First-principles data

PBEsol run on FeTaO2Se2 in P2/m finished: shortest distance from Fe to its first shell of neighbours = 2.134 Å, longest distance from Fe to its first shell of neighbours = 2.134 Å
PBEsol run on Mn3Fe3Ga2 in C2/m finished: shortest distance from Fe to its first shell of neighbours = 2.503 Å, longest distance from Fe to its first shell of neighbours = 2.612 Å
PBEsol run on Rb4AgFeF8 in C2/m, -1% strain applied along the [010] axis (remark: not the ground state; doubtful) finished: shortest distance from Fe to its first shell of neighbours = 1.912 Å
PBE run on Fe2PtNi in P2/m finished: shortest distance from Fe to its first shell of neighbours = 2.600 Å, longest distance from Fe to its first shell of neighbours = 2.663 Å